In$_2$GaBi$_3$ [P3m1]
functional: PET-OMAD-S (machine-learned potential)
bulk elastic modulus: 36 GPa

In$_4$TeSe$_2$S [P3m1]
functional: PBE+D3(BJ)
bulk elastic modulus: 25 GPa

TaWS8 [P422]
functional: PBE
bulk elastic modulus: 72 GPa

SnTi$_5$N$_8$ [R$\bar{3}$m]
functional: MACE-MPA-0 (machine-learned potential)
bulk elastic modulus: 210 GPa

InBSb$_2$ [R3m]
functional: MACE-MPA-0 (machine-learned potential)
bulk elastic modulus: 39 GPa

Ga$_3$Al$_2$N$_2$Sb$_3$ [Imm2]
functional: PBE+D3
bulk elastic modulus: 72 GPa

InAl$_2$As$_3$ [Imm2]
functional: r2SCAN
bulk elastic modulus: 70 GPa

ordered Hg$_{0.5}$Zn$_{0.5}$S [P6$_3$mc]
functional: MACE-MPA-0+D3(BJ) (machine-learned potential)
bulk elastic modulus: 67 GPa